Compound, Symmetry, Case, Functional, Result
Ag₂AlGaS₄, "I-4, No. 82", -, r2SCAN, bulk modulus B 70 GPa
TiMnS₄, "P2/m, No. 10", "two-dimensional structure, 2L", PBEsol+DMFT, calculated energy gap 0.0 eV
Ba₂Sr₆Au, "Fm-3m, No. 225", -, PBEsol, Hill-averaged shear modulus G_H 6.09 GPa; isotropic Young's modulus in the Voigt–Reuss–Hill (VRH) scheme 15.96 GPa; elastic stiffness constant C11 18.26 GPa; elastic stiffness constant C12 11.80 GPa; elastic stiffness constant C44 9.31 GPa; Poisson's ratio (Voigt–Reuss–Hill average) 0.309
LaAg₂Al₃, "P6/mmm, No. 191", -, r2SCAN, lattice parameter a 5.602 Å; unit cell dimension c 4.374 Å
RhPdZnAl, P4mm, "(110) surface, 4.3 Å film", r2SCAN, workfunction 4.7 eV
SrNi₄Cu₈, "I4/mmm, No. 139", "Co_Cu (9-fold site), 12.5% Co doping", HSE06, density of states N(E) averaged over approximately E_F ± 0.4 eV 0.269 states/eV per atom; spin polarization near the Fermi level -1.72 %; net μ_spin per cell 4.77 μB; maximum site-projected spin moment 2.322 μB
Nb₂W₃Mo₂, "R-3m, No. 166", "V_Nb×, cell size N_atoms = 28", HSE06, density of states N(E) averaged over approximately E_F ± 0.4 eV 0.455 states/eV per atom
CoPtCu4, P-3m1, "(11-20) surface, 7.8 Å film", BEEF-vdW, workfunction 4.7 eV